DFT results

Crystal; Symmetry; System; Method; Result; expt.
CuVO3; C2/c; -; DFT (r2SCAN); "density 3.66 g/cm³; energy above competing phases 26 meV/atom; cohesive energy 5.31 eV/atom"; -
BaMg2O3; Immm; -; DFT (r2SCAN); "density 4.90 g/cm³; energy above competing phases 46 meV/atom; cohesive energy 5.19 eV/atom"; -
TaV3Se8; P-6m2; -; r²SCAN+rVV10; "density 6.37 g/cm³; energy above competing phases 29 meV/atom; cohesive energy 4.60 eV/atom; states at Fermi level 0.15 per eV per atom"; -
clinopyroxene NaMnGe2O6; -; -; r²SCAN+U; "density 4.56 g/cm³; energy above competing phases 3 meV/atom"; -
Cd2ZnTe3; Cc; -; rev-vdW-DF2; "density 5.65 g/cm³; energy above competing phases 3 meV/atom"; -
ZnIn2S4; I-4; -; DFT (r2SCAN); "density 4.15 g/cm³; energy above competing phases 12 meV/atom; cohesive energy 3.39 eV/atom"; ZnIn2S4 (layered hexagonal): density = 4.38 g/cm³
Rh2Zn2B; Cmcm; -; DFT (r2SCAN); "density 9.35 g/cm³; energy above competing phases -6 meV/atom; cohesive energy 4.45 eV/atom; states at Fermi level 0.29 per eV per atom"; -
Na3SiTe3; P21/c; -; r²SCAN+rVV10; "density 3.75 g/cm³; energy above competing phases 4 meV/atom; cohesive energy 3.05 eV/atom"; density = 3.7 g/cm³ (K6Sn2Te6 type, direct density measurement)
X2-Sc2SiO5; -; -; DFT (r2SCAN); "density 3.51 g/cm³; energy above competing phases 15 meV/atom; cohesive energy 6.92 eV/atom"; density = 3.49 g/cm³
rock-salt SnTe; -; -; r²SCAN+rVV10; "density 6.46 g/cm³; energy above competing phases -39 meV/atom; cohesive energy 3.27 eV/atom"; density = 6.45 g/cm³ (298 K), cohesive energy = 568 kJ/mol (heats of formation)
Pd48SiP15; Cm; -; DFT (r2SCAN); "density 9.92 g/cm³; energy above competing phases -1 meV/atom; cohesive energy 4.46 eV/atom; states at Fermi level 0.32 per eV per atom"; -
Ba17MnCr12S36; P1; -; hybrid DFT (HSE06); "density 4.42 g/cm³; energy above competing phases 58 meV/atom"; -
BaRuB; P4/nmm; -; DFT (r2SCAN); "density 5.36 g/cm³; energy above competing phases -4 meV/atom; cohesive energy 5.15 eV/atom; states at Fermi level 0.55 per eV per atom"; -
ScInGaAlO6; Pna2_1; without spin polarization; DFT (r2SCAN); "density 5.21 g/cm³; cohesive energy 5.73 eV/atom"; -
ZrReFe; Amm2; -; DFT (r2SCAN); "density 11.37 g/cm³; energy above competing phases 21 meV/atom; cohesive energy 6.26 eV/atom; states at Fermi level 0.63 per eV per atom"; -
NbGeAs; P4/nmm; -; DFT-PBEsol; "density 8.00 g/cm³; energy above competing phases -13 meV/atom; states at Fermi level 0.31 per eV per atom"; -
SrRh2Zn9; I4_1/amd; -; DFT (r2SCAN); "density 7.63 g/cm³; energy above competing phases 5 meV/atom; cohesive energy 2.50 eV/atom; states at Fermi level 0.41 per eV per atom"; -
La3IrGe2; Pnma; -; DFT (r2SCAN); "density 7.80 g/cm³; energy above competing phases -9 meV/atom; cohesive energy 5.39 eV/atom; states at Fermi level 0.20 per eV per atom"; -
Au5Al4; Immm; -; DFT (r2SCAN); "density 12.22 g/cm³; energy above competing phases 88 meV/atom; cohesive energy 3.79 eV/atom; states at Fermi level 0.22 per eV per atom"; -
Ba2ZnP2; Ibam; -; r²SCAN+rVV10; "density 4.73 g/cm³; energy above competing phases -46 meV/atom; cohesive energy 3.76 eV/atom"; -
Mg3ZnO4; R-3m; -; DFT (r2SCAN); "density 4.49 g/cm³; energy above competing phases 25 meV/atom; cohesive energy 4.86 eV/atom"; -
MnGa35N36; Cm; -; DFT (r2SCAN); "density 6.07 g/cm³; energy above competing phases 18 meV/atom; cohesive energy 4.45 eV/atom"; -
Sr4Zr3O10; Pbca; -; DFT (r2SCAN); "density 5.27 g/cm³; energy above competing phases 5 meV/atom; cohesive energy 6.61 eV/atom"; -
NaTlO; C2/m; -; optB86b-vdW; "density 7.08 g/cm³; energy above competing phases -19 meV/atom"; -